When an O atom (bonded to 1 In and 2 Ga at 1.83 to 2.23 Å) in InGaZnO4 (amorphous, quench rate = 3 K/ps) (quenched sample no. 2, free of defects) is calculated with LAK on r2SCAN geometries (remark: such values missed their lab check; a learned potential made the glass), the nuclear quadrupole coupling constant C_Q of ¹⁷O is 3.94 MHz.

We ran LAK on r2SCAN geometries on an O atom (bonded to 2 In and 2 Ga at 1.85 to 2.43 Å) in amorphous In-Ga-Zn-O (In:Ga:Zn = 2:1:1) (quenched sample no. 7, free of defects) (remark: such values missed their lab check; a learned potential made the glass) and found that its nuclear quadrupole coupling constant C_Q of ¹⁷O is -3.19 MHz.